First-principles data

## an isolated pair of neutral I and Ta atoms, lowest electronic state found
scalar-relativistic r2SCAN results
ε_HOMO(R = 1.5 Å): -4.10 eV
ε_HOMO(R = 1.6 Å): -3.96 eV
ε_HOMO(R = 1.8 Å): -3.61 eV
ε_HOMO(R = 2 Å): -3.65 eV
ε_HOMO(R = 2.2 Å): -3.63 eV
ε_HOMO(R = 2.4 Å): -3.96 eV